## FeB-type lanthanum monosilicide
GGA-PBE results
DOS within ~0.2 eV of E_F: 0.907 states/eV per atom

## rock-salt lanthanum antimonide
revPBE results
DOS within ~0.2 eV of E_F: 0.135 states/eV per atom